| Compound | Symmetry | System | Functional | Remark | Result |
|---|---|---|---|---|---|
| ordered Ta₄Al₀.₅Ga₀.₅Ge | P422, No. 89 | -1.2% equibiaxial strain in (001) | DFT (r2SCAN) | - | density of states within about 0.4 eV of the Fermi level 0.531 states/eV per atom; energy relative to the unstrained cell 5.972 meV/atom; mean in-plane stress, positive in tension -4.359 GPa |
| BaAlNiGe₂ | F222, No. 22 | - | hybrid DFT (HSE06) | - | density of states within about 0.4 eV of the Fermi level 0.263 states/eV per atom; highest zone-centre vibration of the computed cell 315.0 cm⁻¹ |
| Nb2PdPt5 | C222 | - | DFT (r2SCAN) | - | density of states within about 0.4 eV of the Fermi level 0.504 states/eV per atom; highest zone-centre vibration of the computed cell 195.4 cm⁻¹; energy of mixing from NbPd3 and NbPt3 in the I4/mmm structure -10.23 meV/atom |
| TiRhCo₂ | P4/mmm, No. 123 | - | DFT (LDA) | - | density of states within about 0.4 eV of the Fermi level 1.334 states/eV per atom |
| Ti₃W₃Ge₂Si | P-62m, No. 189 | - | r2SCAN-L | - | density of states within about 0.4 eV of the Fermi level 0.738 states/eV per atom |
| Si₄GeC₃ | Cm, No. 8 | - | DFT (r2SCAN) | - | density of states within about 0.4 eV of the Fermi level 0.149 states/eV per atom; highest zone-centre vibration of the computed cell 813.7 cm⁻¹; energy of mixing from SiGe and SiC in the C2/m structure 105.5 meV/atom |
| Ti₂RuZn | P4/mmm, No. 123 | - | DFT (r2SCAN) | - | density of states within about 0.4 eV of the Fermi level 0.496 states/eV per atom |
| MgHfPd2 | Cmmm | - | optB88-vdW | - | density of states within about 0.4 eV of the Fermi level 0.608 states/eV per atom |
| ordered NiSn₁.₂₅Ge₀.₇₅ | P-43m, No. 215 | - | DFT-PBEsol | doubtful | density of states within about 0.4 eV of the Fermi level 0.378 states/eV per atom |
| MnRhBi | F-43m | - | hybrid DFT (HSE06) | - | density of states within about 0.4 eV of the Fermi level 0.533 states/eV per atom; spin polarisation near the Fermi level -5.34 %; largest spin moment on one atom 4.432 μB |
| ordered Ba₀.₅Ca₀.₅InN | Imma, No. 74 | in the unit cell of BaSrIn₂N₂ | DFT (LDA) | - | density of states within about 0.4 eV of the Fermi level 0.200 states/eV per atom |
| ordered W₀.₅Mo₀.₅Si₂ | P4/mmm, No. 123 | - | r2SCAN+rVV10 | - | density of states within about 0.4 eV of the Fermi level 0.098 states/eV per atom |
| titanium monoboride (TiB) | P2₁/m, No. 11 | - | DFT (r2SCAN) | - | density of states within about 0.4 eV of the Fermi level 0.516 states/eV per atom; highest zone-centre vibration of the computed cell 748.1 cm⁻¹ |
| V₃CuAg | Cmcm, No. 63 | - | N12 | - | density of states within about 0.4 eV of the Fermi level 0.875 states/eV per atom; energy of mixing from V3Ag2 and V3Cu2 in the I4/mmm structure 50.38 meV/atom |
| Hf₄TaW₃Si₄ | I-42m, No. 121 | - | hybrid DFT (HSE06) | - | density of states within about 0.4 eV of the Fermi level 0.374 states/eV per atom |
| TiMnAl2 | P4/mmm | - | DFT-PBEsol | - | density of states within about 0.4 eV of the Fermi level 0.747 states/eV per atom; spin polarisation near the Fermi level -19.65 %; largest spin moment on one atom 2.284 μB |
| vanadium disulfide (VS₂) | P4₂/mnm, No. 136 | - | DFT-PBEsol | - | density of states within about 0.4 eV of the Fermi level 0.750 states/eV per atom |
| In2AsSb | C2/m | - | TM | - | density of states within about 0.4 eV of the Fermi level 0.473 states/eV per atom |
| CaZrNb₂B₈ | Immm, No. 71 | - | DFT (r2SCAN) | - | density of states within about 0.4 eV of the Fermi level 0.154 states/eV per atom |
| Au2InSn7 | P1 | - | DFT (r2SCAN) | - | density of states within about 0.4 eV of the Fermi level 0.388 states/eV per atom; highest zone-centre vibration of the computed cell 135.2 cm⁻¹ |
| ordered SrMg₀.₅Cd₁.₅InSn | C2, No. 5 | - | DFT-PBEsol | - | density of states within about 0.4 eV of the Fermi level 0.266 states/eV per atom; highest zone-centre vibration of the computed cell 225.3 cm⁻¹; energy of mixing from SrMg2InSn and SrCd2InSn in the I4mm structure -5.967 meV/atom |
| TaMo3Se7Te | P3m1 | at 4.5 GPa | rSCAN | - | density of states within about 0.4 eV of the Fermi level 0.215 states/eV per atom |
| Ta3P5 | Cmcm | -1.5% biaxial strain in the (010) plane | hybrid DFT (HSE06) | - | density of states within about 0.4 eV of the Fermi level 0.443 states/eV per atom; energy relative to the unstrained cell 4.777 meV/atom; mean in-plane stress, positive in tension -2.610 GPa |
| Ag₂HgSiSe₃Te | Cm, No. 8 | - | WC | - | density of states within about 0.4 eV of the Fermi level 0.138 states/eV per atom |
| Hf₂TaTi₃N₆ | R32, No. 155 | - | r2SCAN-L | - | density of states within about 0.4 eV of the Fermi level 0.374 states/eV per atom |
| NiCoS2 | P-4m2 | - | hybrid DFT (HSE06) | doubtful: the cells may be in different spin or electronic states, so their differences needn't come from the stated change | density of states within about 0.4 eV of the Fermi level 0.203 states/eV per atom; spin polarisation near the Fermi level -57.60 %; largest spin moment on one atom 2.426 μB |
| NbPtMo₂Se₈ | Pmm2, No. 25 | - | rVV10 | - | density of states within about 0.4 eV of the Fermi level 0.590 states/eV per atom; shear modulus (Hill average) 23.60 GPa; Young's modulus (Hill average) 60.48 GPa; Poisson's ratio (Hill average) 0.281 |
| Ga2Al4N5P | P3m1 | +2.25% biaxial strain in the (11-20) plane | optB88-vdW | - | density of states within about 0.4 eV of the Fermi level 0.061 states/eV per atom |
| ordered CuGe₂Sb₂.₅As₀.₅ | Cm, No. 8 | - | DFT-PBEsol | - | density of states within about 0.4 eV of the Fermi level 0.183 states/eV per atom |
| rutile-type ruthenium dioxide | - | - | DFT (LDA) | - | density of states within about 0.4 eV of the Fermi level 0.658 states/eV per atom |
| TiWMo₂Si₈ | Pmmm, No. 47 | - | DFT-PBEsol | - | density of states within about 0.4 eV of the Fermi level 0.248 states/eV per atom; shear modulus (Hill average) 170.0 GPa; Young's modulus (Hill average) 398.4 GPa; Poisson's ratio (Hill average) 0.172; longitudinal speed of sound in a polycrystal 8.009 km/s; transverse speed of sound in a polycrystal 5.043 km/s |
| CaNi₄O₈ | R-3m, No. 166 | +1.5% equibiaxial strain in (0001) | DFT (LDA) | - | density of states within about 0.4 eV of the Fermi level 0.535 states/eV per atom; spin polarisation near the Fermi level 19.92 %; largest spin moment on one atom 1.374 μB |